Mo(110) with 8.0 F per nm² on its terrace, etch step *MoOF3 + *F → MoOF4(g) (the Mo is an adatom, and takes F from the terrace), 1.12 nm² cell
functional: RPBE//r2SCAN+rVV10
remark: not checked against measurements; the reference surface isn't in its lowest form
E_rxn to the isolated products: 1.32 eV
ΔE_rxn (to adsorbed products): 0.30 eV
energy change on desorption of the gaseous product: 1.02 eV

elementary step cyclo[C(C)CCHCHCHCH]* → cyclo[C(C)CCCHCHCH]* + H* on the Ru(10-15) surface
functional: optB88-vdW//rev-vdW-DF2
remark: not checked against measurements
reaction energy with each species adsorbed separately: 0.40 eV

*AlBrI3 → *AlI3 + *Br on Al3Ta(110) (Al-terminated)
functional: rev-vdW-DF2
remark: this method puts whole depositions too far uphill; a bond is so stretched that an adsorbate may be little more than its pieces
reaction energy with each species adsorbed separately: -0.62 eV

I loss from SiI2N(C(CH3)(NCH3))(CH3)* to give SiIN(C(CH3)(NCH3))(CH3)* + I* on the Ni/Si-terminated (111) facet of NiSi
functional: optB88-vdW//rev-vdW-DF2
remark: not checked against measurements
reaction energy with each species adsorbed separately: -0.30 eV

CH3CHCH(ads) → CH2CHCH(ads) + H(ads) on Si-terminated C54-phase TiSi2(111)
functional: rev-vdW-DF2
remark: not checked against measurements
reaction energy with each species adsorbed separately: 0.12 eV

reaction RhCp(CO)2* → Rh(CO)2* + (Cp)* on Rh(211)
functional: optB88-vdW//rev-vdW-DF2
remark: this method puts whole depositions too far uphill; a bond is so stretched that an adsorbate may be little more than its pieces
reaction energy with each species adsorbed separately: -0.18 eV

conversion of NH2* and O* to NH* and OH* on the mixed Mo–N termination of β-Mo2N(001)
functional: r2SCAN+rVV10//rev-vdW-DF2
remark: not checked against measurements
reaction energy with each species adsorbed separately: 0.16 eV

the reaction Ni(CH3CH(CH2)CH3)(tmeda)Cl* → Ni(CH3C(CH2)CH3)(tmeda)Cl* + H* on Al/Ni-terminated NiAl(110), tmeda: tetramethylethylenediamine
functional: RPBE//rev-vdW-DF2
remark: this method puts whole depositions too far uphill
reaction energy with each species adsorbed separately: -0.11 eV

bare W(110), reaction HfCl4 → HfCl3* + Cl* at a full inhibitor layer of diethyl disulfide (bound by Et2S2 → 2 C2H5S*; 2.7 per nm²), 1.48 nm² cell
functional: rev-vdW-DF2//r2SCAN+rVV10
remark: not checked against measurements; the inhibitors move aside, over an unknown barrier
reaction energy with the products still adsorbed, referenced to the separated reactants: -0.38 eV

amorphous SiO2 (densified), reaction Si-O + H2O → Si-OH + H-O of one molecule with one Si-O bond, attack at the Si of one SiO4 unit, 1.64 Å bond picked for low final-state energy, leaving O shared by 2 Si with a bridging angle of 123°
functional: r2SCAN on r2SCAN+rVV10 geometries
remark: the same calculation in r2SCAN+rVV10 missed its lab check on reaction energies; the glass is a bond-switching model
ΔE_rxn (vs. free molecule + empty glass, negative = favourable): -0.69 eV

reaction between adsorbed CH and one oxygen adatom giving adsorbed OH and a carbon adatom on the (0001) face of cobalt
functional: RPBE//rev-vdW-DF2
remark: not checked against measurements
reaction energy with each species adsorbed separately: 0.68 eV

bare Cu(111) slab, reaction RuO4 → RuO3* + O* at a full inhibitor layer of butylamine (bound by BuNH2 → C4H10N* + ½ H2; 6.1 per nm²), less one molecule per cell,, surface cell area 1.48 nm²
functional: r2SCAN+rVV10
remark: not checked against measurements
reaction energy with the products still adsorbed, referenced to the separated reactants: -3.08 eV

amorphous SiBCN with 8 at.% H (Si28B24N54C8H10 model), reaction B-C + H2O → B-OH + H-C of one molecule with one B-C bond, at one 1.42 Å bond picked for a low transition state, with the attacked B bonded to 1 N and 1 C, and the leaving C to 1 B and 2 Si at angles of 117° and 125° to the bond
functional: r2SCAN on r2SCAN+rVV10 geometries
remark: the same calculation in r2SCAN+rVV10 missed its lab check on reaction energies; the glass is a bond-switching model; this glass's gap and easiest reactions may be those of defects; the molecule splits at another bond first; the attacked bond doesn't fully break
ΔE_rxn (vs. free molecule + empty glass, negative = favourable): -1.94 eV

amorphous Si3N4 with 4.3 NH2 and 4.3 NH per nm², reaction N-H* + Hf(OtBu)4 → N-Hf(OtBu)3* + tBuOH (Hf(OtBu)4 = tetrakis(tert-butoxo)hafnium) at a full inhibitor layer of butanal (bound by butanal → C4H8O*; 0.9 per nm²), 1.16 nm² cell
functional: r2SCAN+rVV10
remark: not checked against measurements; its edge-sharing tetrahedra may be unusually reactive; one patch of a glass that a learned potential made; the slab has a lower form
reaction energy with the products still adsorbed, referenced to the separated reactants: -1.26 eV

the reaction Ir(acac)* + O* → Ir(CH3C(O)CC(CH3)O)* + OH* on Ir(211), acac: acetylacetonate
functional: r2SCAN+rVV10//rev-vdW-DF2
remark: this method puts whole depositions too far uphill
reaction energy with each species adsorbed separately: -0.11 eV

reaction Si2* → 2 Si* on Si-terminated IrSi(011) (axes b < a < c)
functional: rev-vdW-DF2
remark: not checked against measurements
reaction energy with each species adsorbed separately: -0.25 eV